Q: What does r²SCAN give for a Zn atom (bonded to 5 O; 2.75 Å from the defect) at interstitial H (charge +1; as a hydroxyl; nearest metals In at 2.6 Å, In at 2.6 Å, Zn at 2.8 Å, In at 2.8 Å and Zn at 3.0 Å) in low-density amorphous structure of InGaZnO<sub>4</sub> at 4.75 grams per cubic centimetre (remark: such values missed their lab check; a learned potential made the glass)?
A: The ⁶⁷Zn NMR quadrupolar coupling parameter C_Q is -14.7 MHz and the asymmetry parameter η of the electric field gradient tensor is 0.79.